r²SCAN gives tetragonal Pt$_8$Au (#139) a density of states within about 0.4 eV of the Fermi level of 1.413 states/eV per atom. GGA-PBEsol gives the (100) facet of tetragonal Fr$_2$AgAuCl$_6$ (#139) (10.9 Å film) an electron affinity of 5.2 eV. GGA-PBEsol gives the (100) facet of tetragonal Ta$_7$Mo (#139) (9.2 Å film) a surface energy of 2.6 J/m². LDA gives rhenium replacing tin in fluorite-type PtSn2 (#225) (1/16 substitution) a density of states within about 0.4 eV of the Fermi level of 0.470 states/eV per atom, a net spin moment of the cell of 0.002 μB and a largest spin moment on one atom of 0.000 μB.